[r2SCAN] Pd5Pt2 (space group C2/m), neutral platinum vacancy defect, simulation box of 28 atoms: density of states within about 0.4 eV of the Fermi level = 1.586 states/eV per atom
[LDA] LaIr2Ge2 (space group P4/nmm), (100) surface, 4.3 Å film: density of states within about 0.2 eV of the Fermi level = 0.498 states/eV per atom
[HSE06] Cs5CuSb2(11-20) surface (space group R-3m), film 12.7 angstroms in thickness: calculated band gap = 0.8 eV
[HSE06] PPd2 (space group Fm-3m): density of states within about 0.4 eV of the Fermi level = 0.543 states/eV per atom
[r2SCAN] Zn2Cr3GaSe8 (space group R-3m), neutral Se vacancy (next to 2 Cr, 1 Ga and 1 Zn), 28-atom cell (remark: not the ground state; doubtful: the moment doesn't fit the electron count, so bands are partly filled on this k-mesh): calculated widest gap near the Fermi level = 0.339 eV, calculated gap between filled and empty levels = 0.000 eV
[HSEsol] Ta2MoPd (space group P4/mmm), (110) surface, 11.4 Å film (remark: doubtful): density of states within about 0.2 eV of the Fermi level = 0.546 states/eV per atom
[rev-vdW-DF2] In2SSe (space group P-3m1), neutral indium on the sulfur site, pure-element reservoirs, 32-atom supercell: formation energy = 2.8 eV
[r2SCAN] pyrochlore O7Sc2Si2, cadmium-on-scandium substitution, 1 of 8 replaced: substitution energy = 8.4 eV